DFT results

Compound  Space group  Case  Functional  Remark  ΔE (true interstitial − most stable form, on a host atom's site) [eV]
vanadium mononitride (VN)  No. 187  diffusion of interstitial Ag  r²SCAN  not checked against measurements  0.88
cobalt disilicide (CoSi$_2$)  No. 225  diffusion of interstitial Cu  PBEsol on r2SCAN geometries  not checked against measurements  0.31